Computed values

Formula	Symmetry	System	Functional	DOS near E_F (about ±0.2 eV) [states/eV per atom]	Electron spin polarization in an energy window around E_F [%]	Maximum local spin moment [μB]	Elastic strain energy [meV/atom]	Uniaxial tensile stress (negative in compression) [GPa]
RuCo3GeSi3	R3	+0.8% uniaxial strain along [11-20]	DFT (PBE)	0.573	-54.30	0.311	0.584	1.859